Formula, System, Method, Remark, Principal ²⁹Si hyperfine value (smallest in size) [MHz], Principal ²⁹Si hyperfine value (middle in size) [MHz], Principal ²⁹Si hyperfine value (largest in size) [MHz]
4H-SiC, "defect pair of substitutional As on the Si site and substitutional vanadium on the Si site, 4H polytype, charge 0, spin 1, on the hexagonal site of Si and the quasi-cubic site of Si, about Cs symmetry, nucleus: Si with 4 C at 1.84 to 1.90 Å, 3.1 Å from the atom with the most spin, mean of 2 alike", HSE06, the isotropic part lacks core polarization, -12.4, -12.6, -15.3
low quartz (SiO2), "defect pair of substitutional B on the Si site and an interstitial Li atom (B_Si–Li_i), charge +1, spin 1/2, about C1 symmetry, nucleus: Si with 4 O at 1.60 to 1.63 Å, 3.45 Å from the atom with the most spin", HSE06, the isotropic part lacks core polarization, 1.30, 2.58, 2.73
Si-I, "defect pair of a substitutional Te impurity and a vacancy (Te_Si–V_Si), charge 0, spin 1, about C3v symmetry, nucleus: Si with 4 Si at 2.36 to 2.37 Å, 3.97 Å from the atom with the most spin, mean of 6 alike", HSE06, the ground state is unsure; the isotropic part lacks core polarization, -9.30, -9.61, -15.8